{"compound": "α-Al2O3 (0001) (hydroxylated, bridging OH: 15.3 nm⁻²)", "system": "surface O atom (bonded to H and 2 Al, and to Al of the adsorbate; donating 2 H bonds to O; 0.1 Å above the adsorbate-free surface's top heavy atom) beside the adsorbed product of the step O-AlEt2* + O3 → O-AlEt(CH2CH2-OOOH)* (earlier: AlEt3 monomer binds at O-H and loses Et as C2H6), surface concentration Γ = 0.73 nm⁻²", "method": "HSE06 ΔSCF on r²SCAN+rVV10 geometries", "remark": "its lab check passed, but had no case like this; the product may have lower forms", "O 1s BE (vs. E_vac of the adsorbate-free surface, one-point calibration to experiment) [eV]": 535.80, "O 1s core-level shift with respect to the substrate line [eV]": 1.64}